| crystal | case | theory | mean silicon–oxygen neighbour distance (3 neighbours), defect's Si lying closer to its nearest O, 96-site cell, single-k-point sampling [angstrom] | ⟨d(Si–O)⟩ over 4 neighbours for the defect's Si with the longer nearest O separation (96-site supercell, one k-point) [angstrom] |
|---|---|---|---|---|
| monoclinic HfO2 | Si-on-Hf substitution adjacent to a Si-on-Hf substitution, q = +1, point group C1 | RPBE at r2SCAN's lattice | 1.672 | 1.764 |